Calculated properties

- tetragonal lithium hexafluoroplatinate(IV) in P42/mnm, tetragonal, 300 K: DFT (r2SCAN) phonon frequency below which 50% of the heat is carried for a grain size of 100 nm 64 cm-1, phonon frequency below which 90% of the heat is carried for a grain size of 100 nm 217 cm-1
- orthorhombic RhFeZnO4 in Imma, orthorhombic, 300 K: r2SCAN+U phonon frequency below which 50% of the heat is carried for a grain size of 100 nm 96 cm-1, phonon frequency below which 90% of the heat is carried for a grain size of 100 nm 241 cm-1
- calcite-type ytterbium borate, 300 K: DFT (r2SCAN) phonon frequency below which 50% of the heat is carried for a grain size of 100 nm 78 cm-1, phonon frequency below which 90% of the heat is carried for a grain size of 100 nm 177 cm-1
- wurtzite magnesium oxide, 600 K: DFT (r2SCAN) phonon frequency below which 50% of the heat is carried for a grain size of 100 nm 209 cm-1, phonon frequency below which 90% of the heat is carried for a grain size of 100 nm 382 cm-1